{"compound": "CuRhZrSc", "space_group": "F-43m", "method": "r²SCAN", "per-atom electron population of the occupied Sc(3d) states": 1.8, "band center ε_3d − EF of occupied Sc states [eV]": -2.39, "per-atom electron population of the occupied Zr(4d) states": 3.1, "band center ε_4d − EF of occupied Zr states [eV]": -2.45, "per-atom electron population of the occupied Rh(4d) states": 8.3, "band center ε_4d − EF of occupied Rh states [eV]": -3.03}
{"compound": "ZrMn2LiSe6", "space_group": "P-3m1", "method": "r2SCAN+rVV10", "magnetic moment [μ_B/atom]": 0.70}